{"formula": "process SiF(CH3)2(OSiH3) + H2O → SiF(OH)(CH3)2 + SiH3(OH) in the aqueous phase", "case": "non-ionized species at 1 mol·L⁻¹ in pure water, solvent not modeled explicitly", "xc": "LC-ωPBE-D3(BJ)/SMD//B3LYP-D4", "remark": "checked against only a few measurements", "Gibbs energy of reaction at 25 °C [kJ/mol]": 7.3}
{"formula": "the gas-phase reaction AlCl2(NHEt) → AlHCl2 + HN=CHMe", "xc": "transition-state theory on r2SCAN-D4//PBE0-D3(BJ)", "remark": "not checked against measurements; the saddle lies below the separated products", "log10 of the high-pressure rate constant in s⁻¹ (200 °C)": -2.0, "log10 of the high-pressure rate constant in s⁻¹ (300 °C)": 1.0, "log10 of the high-pressure rate constant in s⁻¹ (400 °C)": 2.8}
{"formula": "neutral H atom interacting with a neutral Au atom in vacuum", "case": "lowest state found, referenced to the free atoms", "xc": "scalar-relativistic CCSD(T)", "remark": "not checked against measurements", "interaction energy (0.07 Å apart) [eV]": 8518.6, "interaction energy (0.1 Å apart) [eV]": 4843.9, "interaction energy (0.125 Å apart) [eV]": 3306.1, "interaction energy (0.15 Å apart) [eV]": 2356.7, "interaction energy (0.2 Å apart) [eV]": 1305.3, "interaction energy (0.25 Å apart) [eV]": 797.0}
{"formula": "the gas-phase reaction [Al(NH2)3]2 → 2 Al(NH2)3", "xc": "ωB97M(2)//PBE0-D3(BJ)", "remark": "not checked against measurements; a structure keeps a stray imaginary mode", "dissociation enthalpy at 298 K [kJ/mol]": 211.5}
{"formula": "Cu", "sg": "Fm-3m", "case": "Nb on Cu's site at the coherent twin boundary on (111)", "xc": "DFT (r2SCAN)", "remark": "this method missed its lab check", "change in the fault energy per 1% of sites (estimated for a dilute random solution) [mJ/m²]": 1.5}
{"formula": "OH-terminated amorphous SiO2 (4.1 OH nm⁻²)", "case": "reaction O-H* + Ru(EtCp)2 → O-Ru(EtCp)* + EtCpH (Ru(EtCp)2 = bis(ethylcyclopentadienyl)ruthenium) at a full inhibitor layer of (dimethylamino)trimethylsilane (bound by SiMe3(NMe2) + H* → SiC3H9* + C2H7N; 2.8 per nm²), less one molecule per cell,, at a gas pressure of 10 Pa, in a 1.45 nm² simulation cell", "xc": "transition-state theory on HSE06-D3(BJ)//r2SCAN+rVV10", "remark": "not checked against measurements; one patch of a glass that a learned potential made; the slab has a lower form; with estimated vibrations", "log10 of the net rate per site in s⁻¹, ignoring competing reactions (150 °C)": -28.0, "log10 of the net rate per site in s⁻¹, ignoring competing reactions (250 °C)": -23.3, "log10 of the net rate per site in s⁻¹, ignoring competing reactions (350 °C)": -20.1}
{"formula": "RuBr2(CO)3⁻ formation from gaseous RuBr2(CO)4 by electron-induced dipolar dissociation with loss of CO⁺", "xc": "PBE0-D3(BJ)//ωB97X-D3(BJ)", "remark": "not checked against measurements", "thermochemical threshold energy at 0 K [eV]": 12.38}
{"formula": "fluorinated m-HfO2(-111) slab with 18.3 F atoms per nm² of surface", "case": "surface Hf atom (bonded to 4 F and 4 O; 2.3 Å below the adsorbate-free surface's top heavy atom) beside intact adsorbed MeOH, at a coverage of 0.76/nm²", "xc": "r2SCAN on r2SCAN+rVV10 geometries", "remark": "the surface is metastable, as it has a lower form; a bond of the surface opens", "Bader charge of Hf (ground state) [e]": 2.74, "Bader charge of Hf (with the core hole, counting its charge) [e]": 2.93}
{"formula": "Ga2O3 in the amorphous state", "case": "O atom (bonded to 3 Ga; 3.71 Å from the defect) at an O vacancy (charge +2; the missing O was bonded to 3 Ga; nearest metals Ga at 2.4 Å, Ga at 2.5 Å, Ga at 2.6 Å, Ga at 3.5 Å and Ga at 3.5 Å)", "xc": "LAK on r2SCAN geometries", "remark": "such values missed their lab check; a learned potential made the glass; includes a lasting rearrangement of the glass", "quadrupole coupling C_Q of ¹⁷O [MHz]": 4.18}
{"formula": "thermal ALD of TaN on N-terminated ε-TaN(10-11) from TaF5, then NH3", "case": "doses: 10 Pa for 2 s then 100 Pa for 10 s, with 5 s purges", "xc": "a mean-field microkinetic model on RPBE//rev-vdW-DF2 (worse than guessing on published processes)", "remark": "this model missed its lab check; the model lacks some of a nitride's states, so a lack of growth may be false; no growth of TaN; that may be false, as this functional puts deposition too far uphill", "net N growth per cycle (100 °C) [atoms/nm²]": 0.00, "net Ta growth per cycle (100 °C) [atoms/nm²]": 0.00, "net N growth per cycle (300 °C) [atoms/nm²]": 0.022, "net Ta growth per cycle (300 °C) [atoms/nm²]": 0.013, "net N growth per cycle (400 °C) [atoms/nm²]": 0.13, "net Ta growth per cycle (400 °C) [atoms/nm²]": 0.082}
{"formula": "gas-phase dissociation SnMeCl3 → SnCl3 + CH3", "xc": "B2GP-PLYP-D3(BJ)//ωB97X-D3(BJ)", "remark": "not checked against measurements", "bond dissociation energy at 0 K [eV]": 2.85}
{"formula": "In2O3 in the amorphous state", "case": "O atom (neighbours In at 2.04 Å (which has 5 O), In at 2.14 Å (5 O), In at 2.18 Å (5 O), In at 2.19 Å (6 O); 3.24 Å from the defect) at an O vacancy holding one H (charge +1; as H on metal; the missing O was bonded to 3 In; nearest metals In at 2.0 Å, In at 2.2 Å, In at 2.5 Å, In at 3.2 Å and In at 3.7 Å)", "xc": "HSE06 ΔSCF on r2SCAN geometries", "remark": "not checked against measurements; a learned potential made the glass; without the cell's charged background, about 0.2 eV higher per unit of positive charge", "core-level O 1s binding-energy shift (relative to its element's mean in the defect-free film) [eV]": 0.45}